Calculated properties

When AgCl3K2 (No. 44) is calculated with r²SCAN+rVV10, the ρ is 3.04 g/cm³ and the cohesive energy (E_coh) is 3.21 eV per atom.
When Zn2P2S6 (C2/m) is measured, the density is 3.18 g/cm³ (monoclinic). We ran r²SCAN+rVV10 on Zn2P2S6 (zinc hexathiohypodiphosphate) (No. 12) and found that its ρ is 3.24 g/cm³, its energy above the convex hull of competing phases is -2 meV atom⁻¹ and its cohesive energy (E_coh) is 3.41 eV per atom.
When B4TiV (No. 71) is calculated with r²SCAN, the ρ is 4.84 g/cm³, the energy above the convex hull of competing phases is 6 meV atom⁻¹, the cohesive energy (E_coh) is 6.63 eV per atom and the D(EF) is 0.29 per eV per atom.
When Ba2ISb (No. 166) is calculated with r²SCAN+rVV10, the ρ is 4.81 g/cm³, the energy above the convex hull of competing phases is -26 meV atom⁻¹ and the cohesive energy (E_coh) is 3.85 eV per atom.
We ran GGA-PBEsol on BaNa2O4Si (No. 121) and found that its ρ is 4.10 g/cm³.
We ran r²SCAN on NiOs2W (No. 63) and found that its ρ is 19.10 g/cm³, its energy above the convex hull of competing phases is -10 meV atom⁻¹, its cohesive energy (E_coh) is 7.28 eV per atom and its D(EF) is 0.43 per eV per atom.
We ran r²SCAN on KLi2NbS4 (No. 121) and found that its ρ is 2.39 g/cm³, its energy above the convex hull of competing phases is 21 meV atom⁻¹ and its cohesive energy (E_coh) is 4.15 eV per atom.
When LaInI4 (Amm2) is calculated with r²SCAN+rVV10, the ρ is 5.13 g/cm³, the energy above the convex hull of competing phases is 75 meV atom⁻¹ and the cohesive energy (E_coh) is 3.40 eV per atom.
When Fe4O5 (No. 63) is calculated with r²SCAN+U, the ρ is 5.55 g/cm³ and the energy above the convex hull of competing phases is 67 meV atom⁻¹.
When CsPaF6 (R-3) is calculated with r²SCAN, the ρ is 5.13 g/cm³, the energy above the convex hull of competing phases is -3 meV atom⁻¹ and the cohesive energy (E_coh) is 5.41 eV per atom.
Measurements on K2NaGaP2 (Ibam) find a density of 2.521 g/cm³ (orthorhombic, X-ray density). When K2NaGaP2 (Ibam) is calculated with r²SCAN+rVV10, the ρ is 2.59 g/cm³, the energy above the convex hull of competing phases is -50 meV atom⁻¹ and the cohesive energy (E_coh) is 2.79 eV per atom.
When HfInS2 (No. 194) is calculated with r²SCAN, the ρ is 6.27 g/cm³, the energy above the convex hull of competing phases is 127 meV atom⁻¹, the cohesive energy (E_coh) is 4.89 eV per atom and the D(EF) is 0.38 per eV per atom.
Measurements on ZrP2O7 (cubic, Pa-3) find a density of 3.135 g/cm³. When ZrP2O7 (zirconium(IV) pyrophosphate) (No. 148) is calculated with vdW-DF3-opt2, the ρ is 2.80 g/cm³ and the energy above the convex hull of competing phases is 7 meV atom⁻¹.
In the lab, PbTiO3 (tetragonal, P4mm) shows a density of 7.94 g/cm³ (calculated from crystal structure). We ran r²SCAN+rVV10 on PbTiO3 (lead(II) titanate) (No. 167) and found that its ρ is 8.33 g/cm³, its energy above the convex hull of competing phases is 19 meV atom⁻¹ and its cohesive energy (E_coh) is 5.90 eV per atom.
Experimentally, AlNb2 (P42/mnm) has a density of 6.87 g/cm³. We ran r²SCANh on AlNb2 (No. 164) and found that its ρ is 6.81 g/cm³.
When ordered Cs0.2Na0.4Li0.4Cl (No. 38) is calculated with r²SCAN, the ρ is 2.38 g/cm³, the energy above the convex hull of competing phases is 45 meV atom⁻¹ and the cohesive energy (E_coh) is 3.33 eV per atom.